PtZnSi (platinum zinc silicide) in Pnma, orthorhombic by r2SCAN => density 10.54 g/cm³, energy above competing phases 87 meV/atom, cohesive energy 4.38 eV/atom, states at Fermi level 0.31 per eV per atom
Y3GaAlSi4 (yttrium gallium aluminum silicide) in P3m1, trigonal by PBEsol => density 4.60 g/cm³, states at Fermi level 0.45 per eV per atom
Ca3Tb2Si3O12 in Ia-3d, cubic by PBEsol => density 4.81 g/cm³
CuCoO2 (copper cobalt oxide) in C2/m, monoclinic by r2SCAN+U => density 6.47 g/cm³
ScAlN2 (scandium aluminum nitride) in P3m1, trigonal by r2SCAN+rVV10 => density 3.38 g/cm³, energy above competing phases 267 meV/atom, cohesive energy 6.09 eV/atom
GdNi4B4 in P42/n by r2SCAN => density 7.68 g/cm³, energy above competing phases 62 meV/atom, cohesive energy 5.69 eV/atom, states at Fermi level 0.40 per eV per atom
ScTi3Be2Si4 in Cm by r2SCAN => density 3.81 g/cm³, cohesive energy 5.06 eV/atom, states at Fermi level 0.383 per eV per atom
InSeCl in Pmn21 by r2SCAN+rVV10 => density 4.31 g/cm³, energy above competing phases 68 meV/atom, cohesive energy 3.20 eV/atom [experiment: InSeCl (CdCl2 type, R-3m): density 4.52 g/cm³ (experimental density, not X-ray)]
Tl2MnReCl6 in I4/m by r2SCAN+rVV10 => density 6.16 g/cm³, cohesive energy 3.36 eV/atom, states at Fermi level 0.341 per eV per atom
Pt3Al5Si (platinum aluminum silicide) in Imm2, orthorhombic by r2SCAN => density 8.20 g/cm³, energy above competing phases 12 meV/atom, cohesive energy 5.32 eV/atom, states at Fermi level 0.36 per eV per atom
Sr2AuN (strontium gold nitride) in Cmcm, orthorhombic by r2SCAN => density 6.83 g/cm³, energy above competing phases 3 meV/atom, states at Fermi level 0.08 per eV per atom
intermetallic Ca2Hg in Pnma, orthorhombic by r2SCAN => density 4.98 g/cm³, energy above competing phases -14 meV/atom, cohesive energy 1.99 eV/atom, states at Fermi level 0.80 per eV per atom
titanium diphosphide in Pnma, orthorhombic by r2SCAN => density 4.28 g/cm³, cohesive energy 4.70 eV/atom, states at Fermi level 0.20 per eV per atom [experiment: TiP2 (phase not stated): density 4.272 g/cm³ (X-ray)]
LiCu2Si (lithium copper silicide) in Fm-3m, cubic by r2SCAN => density 5.81 g/cm³, cohesive energy 3.72 eV/atom, states at Fermi level 0.22 per eV per atom
thallium monoselenide in R-3m, rhombohedral by r2SCAN+rVV10 => density 7.57 g/cm³, energy above competing phases 135 meV/atom, cohesive energy 2.76 eV/atom, states at Fermi level 0.01 per eV per atom [experiment: TlSe (tetragonal, I4/mcm): density 8.15 g/cm³]
LiZr2N3 (lithium zirconium nitride) in Cmcm, orthorhombic by r2SCAN => density 4.63 g/cm³, energy above competing phases 107 meV/atom, cohesive energy 6.15 eV/atom